| crystal | system | method | remark | transition-state energy relative to that on the clean surface, both referenced to the gas phase [eV] |
|---|---|---|---|---|
| reaction (CH3)2NNH2* → N(CH3)2* + NH2* on Ru(0001) precovered with 1.3 cod per nm² | 1.59 nm² cell, cod: 1,5-cyclooctadiene | r²SCAN+rVV10//rev-vdW-DF2 | the same calculation in rev-vdW-DF2 missed its lab check on clean surfaces' barriers; the clean surface's cell may differ in width | 0.37 |
| the reaction H2O2* → 2 OH* on Ir(111) precovered with 1.9 (EtCp) per nm² | 1.61 nm² cell | optB88-vdW//rev-vdW-DF2 | the same calculation in rev-vdW-DF2 missed its lab check on clean surfaces' barriers; it binds differently on the clean surface; the clean surface's cell may differ in width | -0.15 |